DFT results

Formula, System, Method, d(Ga–O) for the bond to the leaving group [Å], Magnitude of the imaginary vibrational frequency [cm⁻¹]
"second transition state in the aqueous cleavage of the Ga-O bond of Ga(OH)2(H2O)-OSn(OH)3 (a cluster model of an oxide of In, Ga, Zn or Sn, such as IGZO or ITO) by H2O2 (keeping its O-O bond)", "3 further explicit waters, etchant at 1 mol/L, a path on which the metal first binds the new group; at this point: Ga-O breaks", B3LYP-D4/C-PCM, 2.515, 62
the third transition state in the aqueous cleavage of the Ga-O bond of Ga(OH)F(H2O)-OGa(OH)2(H2O) (a cluster model of Ga2O3) by H2O2 (keeping its O-O bond), "3 further explicit waters, etchant at 1 mol/L, a path on which the metal first binds the new group; at this point: Ga-O breaks and H transfer", B3LYP-D4/C-PCM, 2.746, 66
the third transition state in the aqueous cleavage of the Ga-O bond of Ga(OH)2(H2O)-OGa(OH)2(H2O) (a cluster model of Ga2O3) by two HF, "3 further explicit waters, etchant at 1 mol/L, its parts already together, a path on which the metal first binds the new group; at this point: Ga-O breaks", B3LYP-D4/C-PCM, 3.097, 85